A full inhibitor layer of 3-hexyne (bound by hexyne → C6H9* + ½ H2) on Ru(0001) (clean surface) (1.57 nm² slab cell, inhibitor loading 3.2 molecules/nm²) was studied in r²SCAN+rVV10, where its largest pinhole diameter after desorption of the least strongly bound molecule equals 1.8 Å, its fractional surface coverage by the molecules' van der Waals spheres equals 0.94, its D_max of the openings in the layer equals 0.9 Å and its mean top-atom height of the adsorbed molecules above the surface equals 4.8 Å. A full inhibitor layer of CF3COOH (bound by CF3COOH + OH* → C2O2F3* + H2O) on amorphous HfO₂ with 6.7×10¹⁴ OH/cm² (1.19 nm² slab cell, inhibitor loading 4.2 molecules/nm²) was studied in r²SCAN+rVV10 (remark: one patch of a glass that a learned potential made), where its largest pinhole diameter after desorption of the least strongly bound molecule equals 3.4 Å, its fractional surface coverage by the molecules' van der Waals spheres equals 0.78, its D_max of the openings in the layer equals 2.4 Å and its mean top-atom height of the adsorbed molecules above the surface equals 2.5 Å.